Calculated properties

formula, space group, case, method, remark, result
M-type GdTaO4, C2/c, "Re substituting for Ta, 12.5% Re", DFT-HSE06, doubtful, calculated widest gap near the Fermi level 2.525 eV
Ag3Te4V, "Pmn2_1, orthorhombic", -, DFT-HSE06, -, calculated widest gap near the Fermi level 0.651 eV; calculated gap between filled and empty levels 0.651 eV
AgCaLaSe3, "P2_1/m, monoclinic", -, PBEsol+D3(BJ), -, calculated widest gap near the Fermi level 0.844 eV; calculated gap between filled and empty levels 0.844 eV
BaCu2Sb2Se6, "P-1, triclinic", -, DFT-HSE06, -, calculated widest gap near the Fermi level 1.096 eV; calculated gap between filled and empty levels 1.096 eV
Al2Ga5InN8, "P3m1, trigonal", -, DFT-PBEsol, -, calculated widest gap near the Fermi level 1.189 eV; calculated gap between filled and empty levels 1.189 eV
BrF2GeTl, "P-1, triclinic", "neutral V_Tl, 30-atom cell", DD-r2SCANH, doubtful, calculated widest gap near the Fermi level 2.559 eV
Ga5In3S2Se6, "Pm, monoclinic", -, DFT (LDA), -, calculated widest gap near the Fermi level 0.525 eV; calculated gap between filled and empty levels 0.525 eV
ordered ZnS0.25Se0.75, "Amm2, orthorhombic", "Te_S, 25% Te", MS1, -, calculated widest gap near the Fermi level 1.664 eV; calculated gap between filled and empty levels 1.664 eV